Simulation summary

the gas-phase reaction ZnMe(OtBu) → ZnMe + OtBu
functional: r2SCAN-D4//PBE0-D3(BJ)
remark: not checked against measurements
bond-breaking enthalpy at 298 K: 355.7 kJ/mol